First-principles data

Crystal, Symmetry, Functional, Remark, Energy relative to the Cccm structure [meV/atom]
cubic Ta, "Fd-3m, #227", LAK, doubtful: it includes the strain energy of another functional's geometry, 24.88